CaMnCo10 (space group P6/mmm, No. 191), at the lattice parameters of CaTiCo10 / DFT-PBE / magnetic moment: 1.73 μB/atom
Li2FeO3 (space group Cmc21, No. 36), (100) in-plane biaxial strain of +1% / LDA+U / magnetic moment: 0.00 μB/atom
CrPtO2 (space group C2/m), +2% biaxial strain in the (010) plane / DFT-PBEsol / magnetic moment: 0.00 μB/atom
Mn3S4 (space group Fd-3m, No. 227), (111) in-plane biaxial strain of +1.2% / DFT-PBE / magnetic moment: 0.43 μB/atom